First-principles data

Q: What does HSE06 give for cubic PbBa3F8 (space group #221) (remark: doubtful: it includes the strain energy of another functional's geometry)?
A: The energy relative to the composition-weighted average of PbF2 and BaF2 in their Fm-3m forms is 6.047 meV/atom.